Within PBEsol, VNbO4 (010) (space group P2_1/c, monoclinic) (7.1 Å film) is found to have a surface energy of 1.05 J/m².
Heusler FeCo2In (110) (space group Fm-3m, cubic) (4.2 Å film) was studied in PET-OMat-S (machine-learned potential), where its surface energy equals 1.38 J/m².
The (110) surface of RuZnB4 (space group Pmm2) (4.9 Å film) was studied in PBE, where its surface energy equals 0.69 J/m².
CuAuSn (001) (space group I4/mmm, tetragonal) (12.8 Å film) was studied in PBE, where its surface energy equals 0.61 J/m².
PdAuSn8 (100) (space group C222, orthorhombic) (9.9 Å film) was studied in PBE, where its surface energy equals 0.56 J/m².
RuCuAl2 (110) (space group P4/mmm, tetragonal) (6.4 Å film) was studied in PBE (remark: doubtful: it includes the strain energy of another functional's geometry), where its surface energy equals 1.55 J/m².
Within PBE, fluorite-type cobalt disilicide (111) (space group Fm-3m, cubic) (6.2 Å film) is found to have a surface energy of 1.37 J/m².
Ti2Cu (001) (space group I4/mmm, tetragonal) (5.3 Å film) was studied in MACE-MPA-0 (machine-learned potential), where its surface energy equals 2.19 J/m².
Within PET-OMat-S (machine-learned potential), the (010) surface of WNb (space group Cmmm) (4.6 Å film) is found to have a surface energy of 2.54 J/m².
Within PBE, SnSiO4 (010) (space group Cmmm, orthorhombic) (6.5 Å film) is found to have a surface energy of 0.88 J/m².
Within PBE, PdAu (001) (space group P2/m, monoclinic) (4.6 Å film) (remark: doubtful: it includes the strain energy of another functional's geometry) is found to have a surface energy of 1.14 J/m².
Within PET-OMat-S (machine-learned potential), Li5In4 (10-10) (space group P-3m1, trigonal) (8.2 Å film) (remark: doubtful: the cells may differ in a second way, such as a distortion that only some of them made, so their differences needn't come from the stated change) is found to have a surface energy of 0.52 J/m².
α-cristobalite silicon(IV) oxide (100) (space group P4_32_12, tetragonal) (7.6 Å film) was studied in LDA (remark: doubtful: it includes the strain energy of another functional's geometry), where its surface energy equals 0.45 J/m². When SiO2 (phase not stated) is measured, the mean surface energy is 0.307 J/m² (silica).
Within MACE-MPA-0 (machine-learned potential), the (110) surface of CoPdNi (space group I4mm) (9.2 Å film) is found to have a surface energy of 1.84 J/m².
TaW3Ag (010) (space group Cm, monoclinic) (9.1 Å film) was studied in r2SCAN (remark: doubtful: it includes the strain energy of another functional's geometry), where its surface energy equals 2.63 J/m².
The (11-20) face of LaYO3 (lanthanum yttriate) (space group P3m1, trigonal) (3.8 Å film) was studied in PET-OMat-S (machine-learned potential), where its surface energy equals 0.89 J/m².
The (0001) surface of C40 TaSi2 (space group P6422) (4.4 Å film) was studied in PET-MAD-S 1.6 (machine-learned potential), where its surface energy equals 2.29 J/m².
The (111) face of Ag (metallic silver) (12.0 Å film) was studied in SCC-DFTB (tight binding), where its surface energy equals 1.07 J/m². Experiment gives Ag (Fm-3m) a mean surface energy of 1.13 J/m².
Within PBE, DyFe2Ge2 (100) (space group I4/mmm, tetragonal) (4.0 Å film) is found to have a surface energy of 1.39 J/m².
Within PBE, Re2SiGe (100) (space group P2_1, monoclinic) (14.6 Å film) is found to have a surface energy of 1.86 J/m².
Within PBEsol+D3(BJ), GaAlAsSb (11-20) (space group R3m, rhombohedral) (8.4 Å film) (remark: doubtful: it includes the strain energy of another functional's geometry) is found to have a surface energy of 0.83 J/m².
MgTiB4 (11-20) (space group P6/mmm, hexagonal) (6.0 Å film) was studied in LDA, where its surface energy equals 3.74 J/m².
The (111) face of LaB6 (lanthanum hexaboride) (space group Pm-3m, cubic) (7.2 Å film) was studied in PET-OMAD-S (machine-learned potential), where its surface energy equals 1.55 J/m².
Within PBEsol, the (11-20) surface of MgZnO2 (space group P3m1) (8.2 Å film) is found to have a surface energy of 1.23 J/m².